Simulation summary

Within transition-state theory on rev-vdW-DF2//r2SCAN+rVV10, the ligand transfer F* + AlCl(CH3)2 → CH3* + AlFCl(CH3), which hands CH3 to a top Al atom (originally bonded to 2 O and 2 F) on surface-fluorinated α-Al$_{2}$O$_{3}$(0001), 10.2 F nm⁻² (cell area 1.37 nm²) (remark: r2SCAN+rVV10 missed its lab check on barriers; a higher saddle may lie on the way; the products lie above the transition state; the starting site has a lower form) is found to have a base-10 logarithm of the forward rate constant in s⁻¹ at 150 °C, with the adsorbed state as the initial state of 4.3, a base-10 logarithm of the forward rate constant in s⁻¹ at 250 °C, with the adsorbed state as the initial state of 5.9 and a base-10 logarithm of the forward rate constant in s⁻¹ at 350 °C, with the adsorbed state as the initial state of 6.9.
Within LC-ωPBE-D3(BJ)/SMD//B3LYP-D4, the Si-O bond-breaking step in wet etching of Ga silicate by aqueous HF plus H$_{3}$O⁺ (cluster model Si(OH)$_{3}$-OGa(OH)$_{2}$(H$_{2}$O)) (3 extra explicit H2O, [preassociated etchant] = 1 M, associative mechanism) (remark: this method missed its lab check; includes the metal's uptake of water; the metal may hold too few waters; forms with a further bridge, which can be much lower, were left out) is found to have a ΔG of the reactant complex vs. separated reactants (25 °C) of -19.3 kJ mol⁻¹, a Gibbs free energy of the first transition state (Si-F bond formation and H transfer) relative to the separated reactants at 25 °C of 36.1 kJ mol⁻¹, a relative free energy ΔG of the adduct IM1 at 25 °C (separated reactants taken as zero) of 25.5 kJ mol⁻¹, a Gibbs free energy of TS2 (2 H transfers) relative to the separated reactants at 25 °C of 23.5 kJ mol⁻¹, a Gibbs energy ΔG of the 2nd intermediate (addition complex) relative to the infinitely separated reactants at 25 °C of 5.1 kJ mol⁻¹ and a TS3 Gibbs energy vs. free reactants (2 H transfers, 25 °C) of 21.0 kJ mol⁻¹.